DFT results

According to r²SCAN, trigonal SrCd$_2$Sb$_2$ [P$\bar{3}$m1] has a ΔH$_f$ of -0.65 eV/atom. According to r²SCAN, cubic RaAu [Fm$\bar{3}$m] has a volume per atom of 39.7 Å³/atom. According to HSE06, tetragonal RbNa$_2$H$_2$F [I$\bar{4}$m2] has a theoretical bandgap of 4.65 eV. According to r²SCAN, tetragonal RbCdF$_3$ [I4/mcm] has a high-frequency relative permittivity of 2.31, a minimum optical phonon frequency at q = 0 of 27 cm-1 and a highest zone-centre phonon wavenumber with the longitudinal-optical (LO) correction of 497 cm-1. According to PBEsol, fluorite-type AuGa$_2$ has a coherence length ξ of the defect-free superconductor of 1407 nm, a λ⟨ω²⟩ of 89 meV², a λ$_L$ (clean limit) of 32 nm and a logarithmically averaged phonon energy ħω_log of 8.9 meV. At the r²SCAN level, tetragonal RbAlF$_4$ [P4/mmm] shows a mass density of 3.71 g/cm³ and an E$_{hull}$ (compound itself excluded from the hull) of -16 meV atom⁻¹. At the Boltzmann equation in PET-MAD, on a structure that the potential relaxed and DFT didn't level, Ca3Y2Sn3O12 [Ia-3d] (temperature: 300) shows an average phonon thermal conductivity at 300 K from Boltzmann transport with an ML potential of 1.34 W m⁻¹ K⁻¹, a κ$_L$ along the highest-κ$_L$ direction (BTE, MLIP, 300 K) of 1.34 W m⁻¹ K⁻¹, a κ$_L$ along the lowest-κ direction at 300 K (MLIP, BTE) of 1.34 W m⁻¹ K⁻¹, a MLIP-based Boltzmann-transport lattice thermal conductivity anisotropy (highest/lowest direction) at 300 K of 1.00, an average isotopically pure lattice thermal conductivity at 300 K (BTE, machine-learning potential) of 1.34 W m⁻¹ K⁻¹ and an average phonon linewidth-to-frequency ratio at 300 K from the Boltzmann transport equation with a machine-learned interatomic potential of 5.5 %. At the HSE06 level, trigonal Li$_2$HfN$_2$ [P$\bar{3}$m1] shows a theoretical bandgap of 2.90 eV. According to isotropic Eliashberg theory in PBEsol, AcPtSn [P-62m] has a superconducting critical temperature T$_c$ from the isotropic Eliashberg equations of 0.0 K. At the the Bethe-Salpeter equation (on r2SCAN's bands, from HSE06's gap) level, trigonal Ca$_3$Zr$_2$TiO$_9$ [P3c1] (gap: HSE06) shows a first optically allowed excitonic transition energy (using the HSE06 bandgap) of 4.41 eV. According to r²SCAN, tetragonal Ba$_2$Au$_2$Tl [P4/mbm] has a mass density of 9.06 g/cm³, an E$_{hull}$ (compound itself excluded from the hull) of 15 meV atom⁻¹, a cohesive energy of 3.30 eV/atom and a DOS at E$_F$ of 0.63 per eV per atom. According to r²SCAN, trigonal RbMg$_2$As$_2$H [P3m1] has a mass density of 3.19 g/cm³. According to r2SCAN, of the electrons alone, at long wavelengths, tetragonal NaIF$_4$ [I4/mcm] has a real part of the refractive index of 1.574 and a linear birefringence of 0.065. At the PET-MAD, harmonic, on a structure that the potential relaxed and DFT didn't level, tetragonal LiWH$_4$ [I4$_1$/amd] (element: H) shows an rms displacement of H along one axis at 298 K from a machine-learned potential of 0.130 Å. At the PBEsol level, rhombohedral Li$_2$IrF [R$\bar{3}$m] shows a resistivity of a square wire of width 8 nm at 300 K of 15.0 μΩ-cm. At the r²SCAN level, inverse perovskite Sc$_3$InC shows a mass density of 4.64 g/cm³, an E$_{hull}$ (compound itself excluded from the hull) of -177 meV atom⁻¹, a cohesive energy of 5.23 eV/atom and a DOS at E$_F$ of 0.07 per eV per atom. According to r2SCAN+U, orthorhombic KFeF$_3$ [Ibam] has a net magnetization of 0.00 μ_B/atom. At the r²SCAN level, tetragonal SnWO$_4$ [I4$_1$/a] shows an electron band mass of 1.02 m₀. At the r²SCAN level, CaBiS2I [C2/m] shows a m*$_{DOS}$,e of 1.12 m₀, a m*$_e$ along the lightest axis of 0.20 m₀, an electron effective mass in the heaviest direction of 3.87 m₀, a vertical energy gap from the conduction band edge to the next band up of 0.89 eV, a hole DOS mass of 2.10 m₀ and a smallest principal effective mass of holes of 1.01 m₀. At the r²SCAN level, orthorhombic NiGe [Pnma] shows a net magnetization of 0.00 μ_B/atom. According to r²SCAN, orthorhombic CsAgHfS$_3$ [Cmcm] has a high-frequency relative permittivity of 6.24. According to PBEsol, tetragonal ThCo$_2$B$_2$C [I4/mmm] has a logarithmically averaged phonon energy ħω_log of 22.6 meV and a λ⟨ω²⟩ of 361 meV². According to r²SCAN, orthorhombic AgC$_4$N$_3$ [Ima2] has a high-frequency relative permittivity of 3.15, a minimum optical phonon frequency at q = 0 of 37 cm-1 and a highest zone-centre phonon wavenumber with the longitudinal-optical (LO) correction of 2305 cm-1. According to r²SCAN, trigonal Pb$_4$Al$_2$O$_7$ [P$\bar{3}$m1] has a volume per atom of 15.9 Å³/atom.